Formula & Space group & Theory & Result \\
\hline
KLuO$_{2}$ & R$\bar{3}$m & DFT-r2SCAN & electron density of states mass 1.5 m_e; effective density of conduction states at 300 K 4.4e+19 per cm³; distance to the next conduction band 2.03 eV; hole mass 1.7 m_e; hole density of states mass 3.5 m_e; effective density of valence states at 300 K 1.7e+20 per cm³ \\
MoTeSe & P63mc & r2SCAN+rVV10 & electron density of states mass 2.0 m_e; effective density of conduction states at 300 K 6.9e+19 per cm³; distance to the next conduction band 0.42 eV; hole mass 1.1 m_e; hole density of states mass 1.1 m_e; effective density of valence states at 300 K 3.1e+19 per cm³ \\
Tm$_{2}$Cu(SO$_{4}$)$_{2}$(TeO$_{3}$)$_{2}$ & P$\bar{1}$ & DFT-r2SCAN & electron density of states mass 19 m_e; effective density of conduction states at 300 K 2e+21 per cm³; distance to the next conduction band of its spin 2.14 eV; hole density of states mass 17 m_e; effective density of valence states at 300 K 1.8e+21 per cm³; distance to the next valence band of its spin 0.33 eV \\
K$_{2}$FeNpO$_{6}$ & Fm$\bar{3}$m & r2SCAN+U & electron density of states mass 40 m_e; effective density of conduction states at 300 K 6.4e+21 per cm³; distance to the next conduction band of its spin 0.09 eV; hole mass 2.1 m_e; hole density of states mass 6.7 m_e; effective density of valence states at 300 K 4.4e+20 per cm³ \\
K2LaPuS4 & P2/m & r2SCAN+rVV10 & electron density of states mass 7.0 m_e; effective density of conduction states at 300 K 4.6e+20 per cm³; distance to the next conduction band of its spin 0.15 eV; distance to the conduction bottom of the other spin 0.77 eV; hole mass 4.0 m_e; hole density of states mass 4.1 m_e \\
RbCuVTe$_{3}$ & P2$_{1}$/m & r2SCAN+rVV10 & electron density of states mass 2.1 m_e; effective density of conduction states at 300 K 7.7e+19 per cm³; distance to the next conduction band of its spin 0.04 eV; hole mass 3.8 m_e; hole density of states mass 5.5 m_e; effective density of valence states at 300 K 3.2e+20 per cm³ \\
C$_{6}$H$_{8}$O$_{3}$ & P2$_{1}$/c & r2SCAN+rVV10 & electron density of states mass 6.5 m_e; effective density of conduction states at 300 K 4.1e+20 per cm³; distance to the next conduction band 0.00 eV; hole mass 5.8 m_e; hole density of states mass 6.7 m_e; effective density of valence states at 300 K 4.3e+20 per cm³ \\
SrBi2Se4 & R-3m & r2SCAN+rVV10 & electron density of states mass 0.29 m_e; effective density of conduction states at 300 K 4e+18 per cm³; distance to the next conduction band 0.32 eV; hole mass 0.72 m_e; hole density of states mass 0.71 m_e; effective density of valence states at 300 K 1.5e+19 per cm³ \\
Ca$_{4}$BiTe$_{2}$I & I4/mmm & r2SCAN+rVV10 & electron density of states mass 0.63 m_e; effective density of conduction states at 300 K 1.2e+19 per cm³; distance to the next conduction band 0.00 eV; hole mass 0.62 m_e; hole density of states mass 0.73 m_e; effective density of valence states at 300 K 1.6e+19 per cm³ \\
KBaYBr$_{6}$ & P$\bar{3}$1c & r2SCAN+rVV10 & electron density of states mass 6.4 m_e; effective density of conduction states at 300 K 4e+20 per cm³; distance to the next conduction band 0.00 eV; hole mass 2.7 m_e; hole density of states mass 3.4 m_e; effective density of valence states at 300 K 1.6e+20 per cm³ \\
HgB$_{2}$C$_{8}$N$_{8}$ & P$\bar{3}$m1 & r2SCAN+rVV10 & electron density of states mass 1.4 m_e; effective density of conduction states at 300 K 4.1e+19 per cm³; distance to the next conduction band 0.82 eV; hole mass 9.6 m_e; hole density of states mass 18 m_e; effective density of valence states at 300 K 2e+21 per cm³ \\
C12H17ClFNO & P21 & r2SCAN+rVV10 & electron density of states mass 6.7 m_e; effective density of conduction states at 300 K 4.3e+20 per cm³; distance to the next conduction band 0.40 eV; hole mass 26 m_e; hole density of states mass 13 m_e; effective density of valence states at 300 K 1.2e+21 per cm³ \\